Simulation summary

At the HISS level, Si on C's site near the interface of nitrided SiO2 on the polar faces of 4H-SiC (0.7 Å into the 4H-SiC from interface 1, the Si face, (0001), of 4H-SiC against nitrided SiO2, at a site bonded to 4 Si) (remark: one site in one model; a metastable level in HSE06; includes a wider rearrangement of the stack; its rebonding leaves an atom further out short of a bond; not converged with the cell's size; the same calculation in HSE06 missed its lab check) shows a defect level (+4/+3) above EV of 4H-SiC of 0.70 eV.